Formula & Symmetry & System & Functional & Remark & Result \\
\hline
CdInSbS & R3m, rhombohedral & - & HSE06 + SOC & - & undoped conductivity σ divided by scattering time τ at 300 K 0.28 ×10¹⁸ per Ω m s; undoped conductivity σ divided by scattering time τ at 600 K 1.1 ×10¹⁸ per Ω m s; undoped conductivity σ divided by scattering time τ at 900 K 2.1 ×10¹⁸ per Ω m s \\
CuScZrSe4 & Imma & - & DFT-r2SCAN & - & F$_{vib}$(50 K) 27 meV atom⁻¹; F$_{vib}$(100 K) 23 meV atom⁻¹; F$_{vib}$(200 K) 2 meV atom⁻¹; F$_{vib}$(298 K) -30 meV atom⁻¹; F$_{vib}$(600 K) -171 meV atom⁻¹; F$_{vib}$(1000 K) -419 meV atom⁻¹ \\
cadmium indium selenide & I$\bar{4}$2m, tetragonal & - & r2SCAN+rVV10 & - & mean on-site force constant Φ$_{ii}$ of Cd 89 N/m; mean on-site force constant Φ$_{ii}$ of In 140 N/m; mean on-site force constant Φ$_{ii}$ of Se 115 N/m \\
Hg2CdTe2Se & Cmc21 & holes & r2SCAN + SOC & The undoped crystal's own electrons and holes change the coefficient by 10 μV/K or more up to 10¹⁹ per cm³ at 300 K, up to 10²⁰ at 600 K and up to 10²⁰ at 900 K, and the second set's often at heavier doping and lower temperature too. Those values, of which some even have their sign reversed, hang on the gap, and on giving electrons and holes the same relaxation time. r2SCAN can close a real gap. HSE06 gives these bands a gap of 0.25 eV & absolute Seebeck coefficient S(T = 600 K) at doping level N = 1e+18 cm⁻³ -70 μV K⁻¹; absolute Seebeck coefficient S(T = 600 K) at doping level N = 1e+19 cm⁻³ 45 μV K⁻¹; absolute Seebeck coefficient S(T = 600 K) at doping level N = 1e+20 cm⁻³ 175 μV K⁻¹; absolute Seebeck coefficient S(T = 600 K) at doping level N = 1e+21 cm⁻³ 60 μV K⁻¹ \\
CuMg$_{2}$V$_{2}$O$_{8}$ & P2$_{1}$/c, monoclinic & T = 300 K & DFT-r2SCAN & - & phononic part of the thermal conductivity for heat flow along the crystallographic a axis 7.4 W/mK; phonon thermal conductivity along b 7.7 W/mK; phonon thermal conductivity parallel to c 6.2 W/mK \\
MgAlO(PO4) & P21/c & - & DFT-r2SCAN & - & F$_{vib}$(50 K) 96 meV atom⁻¹; F$_{vib}$(100 K) 95 meV atom⁻¹; F$_{vib}$(200 K) 89 meV atom⁻¹; F$_{vib}$(298 K) 78 meV atom⁻¹; F$_{vib}$(600 K) 12 meV atom⁻¹; F$_{vib}$(1000 K) -126 meV atom⁻¹ \\
Ca$_{3}$P$_{4}$ & Fdd2, orthorhombic & n-type carriers & r2SCAN + SOC & The undoped crystal's own electrons and holes change the coefficient by 10 μV/K or more up to 10¹⁸ per cm³ at 900 K, and the second set's often at heavier doping and lower temperature too. Those values hang on the gap, and on giving electrons and holes the same relaxation time. r2SCAN usually makes a gap too narrow. HSE06 gives these bands a gap of 1.47 eV & absolute Seebeck coefficient S(T = 300 K) at doping level N = 1e+18 cm⁻³ -570 μV K⁻¹; absolute Seebeck coefficient S(T = 300 K) at doping level N = 1e+19 cm⁻³ -373 μV K⁻¹; absolute Seebeck coefficient S(T = 300 K) at doping level N = 1e+20 cm⁻³ -185 μV K⁻¹; absolute Seebeck coefficient S(T = 300 K) at doping level N = 1e+21 cm⁻³ -48 μV K⁻¹ \\
Mg$_{2}$ZrSnO$_{6}$ & R3, rhombohedral & hole transport & r2SCAN + SOC & The holes are so heavy that they may hop rather than move in bands, which the calculation assumes & absolute Seebeck coefficient S(T = 300 K) at doping level N = 1e+18 cm⁻³ 825 μV K⁻¹; absolute Seebeck coefficient S(T = 300 K) at doping level N = 1e+19 cm⁻³ 626 μV K⁻¹; absolute Seebeck coefficient S(T = 300 K) at doping level N = 1e+20 cm⁻³ 428 μV K⁻¹; absolute Seebeck coefficient S(T = 300 K) at doping level N = 1e+21 cm⁻³ 234 μV K⁻¹ \\
thallium tantalum selenide & I$\bar{4}$3m, cubic & - & r2SCAN and r2SCAN+rVV10 & signs depend on the cell's orientation & Pockels tensor component r$_{41}$ (electronic part) -1.00 pm/V \\
Sm$_{2}$Co(SO$_{4}$)$_{2}$(TeO$_{3}$)$_{2}$ & P$\bar{1}$, triclinic & - & r2SCAN+U & - & E$_{f}$ -2.13 eV/atom \\
Ba$_{2}$P$_{7}$I & P2$_{1}$/m, monoclinic & T = 600 K & r2SCAN+rVV10 & - & wavenumber below which modes carry 50% of the heat in a polycrystal with 100 nm grains 39 cm-1; wavenumber below which modes carry 90% of the heat in a polycrystal with 100 nm grains 84 cm-1 \\
Na3As-type lithium phosphide & - & - & r2SCAN + SOC & The undoped crystal's own electrons and holes change the coefficient by 10 μV/K or more up to 10¹⁸ per cm³ at 900 K, and the second set's often at heavier doping and lower temperature too. Those values hang on the gap, and on giving electrons and holes the same relaxation time. r2SCAN usually makes a gap too narrow. HSE06 gives these bands a gap of 1.28 eV & intrinsic carrier conc. (T = 600 K) 1.7e+15 cm⁻³; intrinsic carrier conc. (T = 900 K) 1.1e+17 cm⁻³ \\
LaMgON & Pca2$_{1}$, orthorhombic & - & DFT-r2SCAN & - & single-crystal elastic constant C44 53.6 GPa; single-crystal elastic constant C55 50.4 GPa; single-crystal elastic constant C66 53.9 GPa \\
zincblende aluminum arsenide & F$\bar{4}$3m, cubic & hole transport & r2SCAN + SOC & - & absolute Seebeck coefficient S(T = 300 K) at doping level N = 1e+18 cm⁻³ 499 μV K⁻¹; absolute Seebeck coefficient S(T = 300 K) at doping level N = 1e+19 cm⁻³ 305 μV K⁻¹; absolute Seebeck coefficient S(T = 300 K) at doping level N = 1e+20 cm⁻³ 140 μV K⁻¹; absolute Seebeck coefficient S(T = 300 K) at doping level N = 1e+21 cm⁻³ 52 μV K⁻¹ \\
SrInAsO & P6$_{3}$mc, hexagonal & - & DFT-r2SCAN & - & square root of the per-axis mean-square displacement (MSD) of Sr at 0 K 0.044 Å; square root of the per-axis mean-square displacement (MSD) of In at 0 K 0.039 Å; square root of the per-axis mean-square displacement (MSD) of As at 0 K 0.043 Å; square root of the per-axis mean-square displacement (MSD) of O at 0 K 0.062 Å \\
lithium tetrafluoroaurate & C2/c, monoclinic & - & DFT-r2SCAN & - & F$_{vib}$(50 K) 54 meV atom⁻¹; F$_{vib}$(100 K) 51 meV atom⁻¹; F$_{vib}$(200 K) 38 meV atom⁻¹; F$_{vib}$(298 K) 16 meV atom⁻¹; F$_{vib}$(600 K) -90 meV atom⁻¹; F$_{vib}$(1000 K) -286 meV atom⁻¹ \\
BaAuAs & P6$_{3}$/mmc, hexagonal & - & r2SCAN + SOC & The undoped crystal's own electrons and holes change the coefficient by 10 μV/K or more up to 10²⁰ per cm³ at 300 K, up to 10²⁰ at 600 K and up to 10²⁰ at 900 K, and the second set's often at heavier doping and lower temperature too. Those values, of which some even have their sign reversed, hang on the overlap, and on giving electrons and holes the same relaxation time. r2SCAN can close a real gap & undoped conductivity σ along lattice vector a divided by scattering time τ at 300 K 26 ×10¹⁸ per Ω m s; undoped conductivity σ along lattice vector a divided by scattering time τ at 600 K 30 ×10¹⁸ per Ω m s; undoped conductivity σ along lattice vector a divided by scattering time τ at 900 K 36 ×10¹⁸ per Ω m s; intrinsic c-axis conductivity per unit relaxation time (σ$_{c}$/τ) at T = 300 K 1.8 ×10¹⁸ per Ω m s; intrinsic c-axis conductivity per unit relaxation time (σ$_{c}$/τ) at T = 600 K 2.2 ×10¹⁸ per Ω m s; intrinsic c-axis conductivity per unit relaxation time (σ$_{c}$/τ) at T = 900 K 3.0 ×10¹⁸ per Ω m s \\
barium disilicate & C2/c, monoclinic & n-type carriers & HSE06 + SOC & - & absolute Seebeck coefficient S(T = 900 K) at doping level N = 1e+18 cm⁻³ -539 μV K⁻¹; absolute Seebeck coefficient S(T = 900 K) at doping level N = 1e+19 cm⁻³ -342 μV K⁻¹; absolute Seebeck coefficient S(T = 900 K) at doping level N = 1e+20 cm⁻³ -157 μV K⁻¹ \\
chalcopyrite CuAlS2 & I-42d & at 600 K & DFT-r2SCAN & - & third-order force as a percentage of the second-order force for classical thermal displacements 28; four-phonon scattering as a percentage of all scattering of heat-carrying phonons 27; coherences' conductivity κ$_{C}$ as a percentage of total lattice thermal conductivity 7 \\
Hf3Ni4Sb4 & I-42m & - & r2SCAN + SOC & The undoped crystal's own electrons and holes change the coefficient by 10 μV/K or more up to 10¹⁸ per cm³ at 600 K and up to 10¹⁹ at 900 K, and the second set's often at heavier doping and lower temperature too. Those values, of which some even have their sign reversed, hang on the gap, and on giving electrons and holes the same relaxation time. HSE06 gives these bands a gap of 0.84 eV & intrinsic Seebeck coefficient along the a axis at 600 K 113 μV K⁻¹; intrinsic Seebeck coefficient along the a axis at 900 K -14 μV K⁻¹; undoped c-axis Seebeck coefficient at 600 K -357 μV K⁻¹; undoped c-axis Seebeck coefficient at 900 K -267 μV K⁻¹ \\
TbBS3 & Pna21 & - & DFT-r2SCAN & - & frequency of the strongest IR mode 803 cm-1; absolute infrared intensity of the most intense band 562 km/mol; combined IR intensity of all vibrational modes 2565 km/mol; highest polar LO phonon frequency 900 cm-1 \\
SrCu$_{2}$SiSe$_{4}$ & I222, orthorhombic & - & r2SCAN + SOC & The undoped crystal's own electrons and holes change the coefficient by 10 μV/K or more up to 10¹⁸ per cm³ at 900 K, and the second set's often at heavier doping and lower temperature too. Those values hang on the gap, and on giving electrons and holes the same relaxation time. r2SCAN usually makes a gap too narrow. HSE06 gives these bands a gap of 1.31 eV & intrinsic Seebeck coefficient at 300 K -60 μV K⁻¹; intrinsic Seebeck coefficient at 600 K -40 μV K⁻¹; intrinsic Seebeck coefficient at 900 K -36 μV K⁻¹ \\
GdTa$_{7}$O$_{19}$ & P$\bar{6}$c2, hexagonal & - & DFT-r2SCAN & - & rms thermal displacement of Gd atoms parallel to c at 298 K 0.084 Å; 298 K rms displacement ⟨u_⊥c²⟩^(1/2) of gadolinium atoms 0.072 Å; rms thermal displacement of Ta atoms parallel to c at 298 K 0.056 Å; 298 K rms displacement ⟨u_⊥c²⟩^(1/2) of tantalum atoms 0.067 Å; rms thermal displacement of O atoms parallel to c at 298 K 0.082 Å; 298 K rms displacement ⟨u_⊥c²⟩^(1/2) of oxygen atoms 0.084 Å \\
AuO & C2/c, monoclinic & hole transport & r2SCAN + SOC & The undoped crystal's own electrons and holes change the coefficient by 10 μV/K or more up to 10²⁰ per cm³ at 300 K, up to 10²¹ at 600 K and up to 10²¹ at 900 K, and the second set's often at heavier doping and lower temperature too. Those values, of which some even have their sign reversed, hang on the overlap, and on giving electrons and holes the same relaxation time. r2SCAN can close a real gap. HSE06 gives these bands a gap of 0.08 eV & (PF/τ)_max (300 K) 4.8 ×10¹⁰ W/(m K² s); (PF/τ)_max (600 K) 9.2 ×10¹⁰ W/(m K² s); (PF/τ)_max (900 K) 9.6 ×10¹⁰ W/(m K² s) \\